First-principles data

Compound  Case  Method  Remark  log10 of the attempt frequency for reaction from the adsorbed state in s⁻¹ at 250 °C  log k (base 10, k in s⁻¹) for the surface reaction from the adsorbed state at 250 °C
monoclinic ZrO2(-111), hydroxylated (4.5 bridging OH per nm²)  reaction O-H* + Ru(C6H6)(chd) → O-Ru(chd)(C6H6·H)* (Ru(C6H6)(chd) = (benzene)(1,3-cyclohexadiene)ruthenium), 1.33 nm² cell, gas at 10 Pa  transition-state theory on r2SCAN+rVV10  this method missed its lab check on sticking probabilities; a higher saddle may lie on the way; a lower path may exist; with estimated vibrations  12.1  -9.3
Cu(100) bearing 0.5 ML of fourfold-hollow Cl in a centred (2×2) arrangement  reaction Cl* + MoO2Cl2 → MoO2Cl3* (bound by one of its O in the place of that Cl), 1.01 nm² cell, gas at 10 Pa  transition-state theory on r2SCAN+rVV10  this method missed its lab check on sticking probabilities; a higher saddle may lie on the way; the saddle may be that of another motion; with estimated vibrations  11.5  3.8